| crystal | symmetry | case | method | remark | result |
|---|---|---|---|---|---|
| Li2AuGa | #216 | - | GGA-PBEsol | not checked against measurements | squared Drude plasma energy 59.9 eV² |
| tetragonal PbTiO3 | P4mm | Hf on Pb's site | r2SCAN meta-GGA | the spin is unsure | unpaired-electron count n_unp at a net charge of +2 0.0; unpaired-electron count n_unp at a net charge of +1 1 |
| monoclinic ZrO2 | #14 | N_O-Si_Zr pair, charge +3, on the O site with 3 Zr at 2.05 to 2.16 Å, atom: N with 2 O at 1.41 to 1.45 Å, 1 Si at 1.82 Å and 1 Zr at 2.57 Å, part of the defect | r²SCAN ΔSCF | such values missed their lab check | N 1s core-level shift with respect to N_O in the -1 charge state 6.66 eV; initial-state term of ΔE_B(N 1s) (reference: N on the O site, defect charge -1) 5.87 eV; final-state contribution to the N 1s core-level shift relative to N on the O site in charge state -1 0.79 eV |
| non-polar orthorhombic (Pbcn) HfO2 with Se on 6.25% of the anion sites | - | Hf32O60Se4 supercell, zero stress | r²SCAN+rVV10 | - | Q_Bader(Hf), mean 2.69 e; Q_Bader(O), mean -1.36 e; Q_Bader(Se), mean -1.12 e |